The (001) surface plane of molybdenum carbide (Mo₅C₂) [C2/c, no. 15] was studied in PBEsol, where its γ_surf equals 2.9 J/m2.